First-principles data

bare Ru(0001) slab, reaction HfCp(OMe)3 → C8H13HfO3* + H* (by C-H scission; HfCp(OMe)3 = (cyclopentadienyl)trimethoxohafnium) at a full inhibitor layer of butanethiol (bound by BuSH → C4H9S* + ½ H2; 5.7 per nm²), less one molecule per cell,, 10 Pa gas pressure, 1.57 nm² cell by transition-state theory on optB88-vdW//r2SCAN+rVV10 (remark: not checked against measurements; an unconfirmed saddle; assumes that the H is carried off; with estimated vibrations) => log10 of the net rate per site in s⁻¹, ignoring competing reactions (150 °C) -12.8, log10 of the net rate per site in s⁻¹, ignoring competing reactions (250 °C) -11.5, log10 of the net rate per site in s⁻¹, ignoring competing reactions (350 °C) -10.6
bare W(110) slab, reaction PhCOOH → C7H5O2* + H* (by O-H scission; PhCOOH = benzoic acid), 10 Pa gas pressure, 1.13 nm² cell by transition-state theory on r2SCAN+rVV10 (remark: this method missed its lab check on sticking probabilities) => log10 of the net rate per site in s⁻¹, ignoring competing reactions (150 °C) 4.4, log10 of the net rate per site in s⁻¹, ignoring competing reactions (250 °C) 4.3, log10 of the net rate per site in s⁻¹, ignoring competing reactions (350 °C) 4.3, log10 of the net rate per site in s⁻¹, ignoring competing reactions (450 °C) 4.2
amorphous SiO2 with 4.1 OH per nm², reaction OH* + toluidine → C7H8N* + H2O (toluidine = p-toluidine), 1.45 nm² cell, gas at 10 Pa by transition-state theory on r2SCAN+rVV10 (remark: this method missed its lab check on sticking probabilities; one patch of a glass that a learned potential made; the slab has a lower form) => log10 of the net rate per site in s⁻¹, ignoring competing reactions (150 °C) -8.8, log10 of the net rate per site in s⁻¹, ignoring competing reactions (250 °C) -7.6, log10 of the net rate per site in s⁻¹, ignoring competing reactions (350 °C) -6.7, log10 of the net rate per site in s⁻¹, ignoring competing reactions (450 °C) -6.1
amorphous Si3N4 with 4.3 NH2 and 4.3 NH per nm², reaction MoOF4 → MoOF3* + F* at a full inhibitor layer of acetic acid (bound by AcOH + NH2* → C2H3O2* + NH3; 4.3 per nm²), 1.16 nm² cell, gas at 10 Pa by transition-state theory on HSE06-D3(BJ)//r2SCAN+rVV10 (remark: not checked against measurements; from a constrained structure, not a true saddle; its edge-sharing tetrahedra may be unusually reactive; one patch of a glass that a learned potential made; other bonds change too; the product can fall back, so it assumes a further step that takes 1 s; the slab has a lower form; the true top may be higher; with estimated vibrations) => log10 of the net rate per site in s⁻¹, ignoring competing reactions (250 °C) -1.2, log10 of the net rate per site in s⁻¹, ignoring competing reactions (400 °C) -3.3, log10 of the net rate per site in s⁻¹, ignoring competing reactions (550 °C) -5.0